compound  space group  system  method  remark  result  experiment
wurtzite indium arsenide(11-20) slab  P63mc  4.4 Å film  LDA  -  ionisation energy 5.49 eV  InAs (F-43m): ionisation energy 5.31 eV (photothreshold)
NbWSe2Te2  P-6m2  bromine dopant on a selenium site, 1 in 8  PET-OMAD-S (machine-learned potential)  doubtful: it includes the strain energy of another functional's geometry  ΔE_sub 1.03 eV  -